[DFT (PBEsol)] Ni3PdSi4 (Pm, monoclinic): min. Pd–1NN distance = 2.359 Å, maximum distance from Pd to its first-shell neighbors = 2.737 Å
[DFT (r2SCAN)] ordered PdGe0.5Si0.5 (P21/m, monoclinic): min. Pd–1NN distance = 2.425 Å, maximum distance from Pd to its first-shell neighbors = 3.097 Å
[DFT (PBE)] CrPdO2 (C2/m, monoclinic): min. Pd–1NN distance = 2.027 Å, maximum distance from Pd to its first-shell neighbors = 2.027 Å
[DFT (PBE)] PdNi3Ge2Si2 (Pm): min. Pd–1NN distance = 2.373 Å, maximum distance from Pd to its first-shell neighbors = 2.914 Å